When AgGaAl2 (R-3m) is calculated with r2SCAN, the width of hyperbolic range is 0.00 eV and the mean interband ε2 from 800 to 2500 nm is 49.